DFT results

According to DFT (r2SCAN), Ga4NiY(010) surface [Cmcm] (2 Ga termination above Ga and, on the other side, Ga termination above Y) has an avg. surface energy γ_s of 1.21 J/m^2 and an average isotropic surface stress (positive = tensile) of 1.1 N/m.
At the r2SCAN+rVV10 level, ordered InSb0.25As0.75(111) surface [P-43m] (3 In termination above In and, on the other side, SbAs3 termination above In) shows an avg. surface energy γ_s of 0.91 J/m^2 and an average isotropic surface stress (positive = tensile) of 0.4 N/m.
According to DFT (r2SCAN), strontium magnesium tungstate(100) surface [Fm-3m] (Sr2O2 termination above MgWO4 and, on the other side, MgWO4 termination above Sr2O2) has an avg. surface energy γ_s of 1.32 J/m^2, a height of occupied surface states above the valence-band maximum (VBM) of 0.83 eV and an average isotropic surface stress (positive = tensile) of 1.9 N/m.
According to r2SCAN+rVV10, SnMgCu2Te4(110) surface [I-42m] (Cu2Te2 termination above MgSnTe2 and, on the other side, MgSnTe2 termination above Cu2Te2) has an avg. surface energy γ_s of 0.53 J/m^2 and an average isotropic surface stress (positive = tensile) of 0.5 N/m.
At the DFT (r2SCAN) level, Zn5Au4Ir(001) surface [P4/mmm] (Zn termination above Ir and, on the other side, Au termination above Zn, Au, Zn and Au) shows an avg. surface energy γ_s of 1.02 J/m^2 and an average isotropic surface stress (positive = tensile) of 1.2 N/m.
At the r2SCAN+rVV10 level, Ga2Na2GeSe6(100) surface [Fdd2] (Se termination above Na and, on the other side, Se termination above Ge) shows an avg. surface energy γ_s of 0.60 J/m^2, a height of occupied surface states above the valence-band maximum (VBM) of 0.86 eV and an average isotropic surface stress (positive = tensile) of 0.0 N/m.
According to DFT (r2SCAN), Zn2AgSc3(001) surface [P4/mmm] (Sc termination above Zn and, on the other side, Ag termination above Sc) has an avg. surface energy γ_s of 1.44 J/m^2 and an average isotropic surface stress (positive = tensile) of 1.6 N/m.
At the DFT (r2SCAN) level, AlFe4Si3(101) surface [P4/mmm] (AlSi termination above 2 Fe and, on the other side, 2 Fe termination above 2 Si) shows an avg. surface energy γ_s of 3.10 J/m^2 and an average isotropic surface stress (positive = tensile) of 3.5 N/m.
At the DFT (r2SCAN) level, Ca8SrBa4(10-11) surface [R-3m] (a half-occupied layer of Ca termination above Sr and, on the other side, a half-occupied layer of Ca termination above Ba, Ca, Ca, Ba, Ca, Ca, Ba, Ca and Ca) shows an avg. surface energy γ_s of 0.49 J/m^2 and an average isotropic surface stress (positive = tensile) of 0.1 N/m.
According to DFT (r2SCAN), the (111) surface of cubic perovskite BaMoO3 [Pm-3m] (ending in BaO3 over Mo and, on the other side, ending in Mo over BaO3) has an avg. surface energy γ_s of 1.58 J/m^2 and an average isotropic surface stress (positive = tensile) of -1.1 N/m.
At the r2SCAN+rVV10 level, SnZnCu2Te2Se2(110) surface [C2] (a half-occupied layer of Te termination above Zn and, on the other side, a half-occupied layer of Te termination above Cu) shows an avg. surface energy γ_s of 0.64 J/m^2 and an average isotropic surface stress (positive = tensile) of 0.6 N/m.
According to DFT (r2SCAN), GaFeCo2(111) surface [Fm-3m] (a half-occupied layer of Co termination above Fe and, on the other side, a half-occupied layer of Co termination above Ga) has an avg. surface energy γ_s of 2.56 J/m^2 and an average isotropic surface stress (positive = tensile) of 1.5 N/m.
According to DFT (r2SCAN), Au3BaGe(001) surface [P4/nmm] (Au termination above 2 Ba and, on the other side, Ge termination above 4 Au) has an avg. surface energy γ_s of 0.72 J/m^2 and an average isotropic surface stress (positive = tensile) of 0.1 N/m.
At the DFT (r2SCAN) level, Pt2Nd(331) surface [Fd-3m] (Pt termination above Nd and, on the other side, Nd termination above 3 Pt) shows an avg. surface energy γ_s of 1.51 J/m^2 and an average isotropic surface stress (positive = tensile) of 1.7 N/m.
According to r2SCAN+rVV10, AlLa2Sb4(111) surface [P-4m2] (a half-occupied layer of Al termination above La) has an avg. surface energy γ_s of 0.80 J/m^2 and an average isotropic surface stress (positive = tensile) of 0.5 N/m.
At the DFT (r2SCAN) level, In2Mg5(010) surface [Ibam] (Mg termination above Mg and In and, on the other side, Mg termination above In) shows an avg. surface energy γ_s of 0.72 J/m^2 and an average isotropic surface stress (positive = tensile) of 0.6 N/m.